Simulation summary

We ran LDA on Ca3ZnO4 (I4/mmm) (remark: doubtful: it includes the strain energy of another functional's geometry) and found that its E_f is -2.9 eV per atom. When Y3AuAl3Si2 (P-62m) is calculated with MS-PBEl, the E_f is -0.7 eV per atom.